{"compound": "V_Si near the polar-face nitrided SiO2–4H-SiC interface", "system": "5.8 Å into the 4H-SiC from interface 1, the Si face, (0001), of 4H-SiC against nitrided SiO2, at a site bonded to 4 C", "method": "HISS", "remark": "one site in one model; a metastable level in HSE06; the defect moves or rebonds away from this site; includes a wider rearrangement of the stack; the same calculation in HSE06 missed its lab check", "transition level above valence band of 4H-SiC (+1/-1) [eV]": 2.26}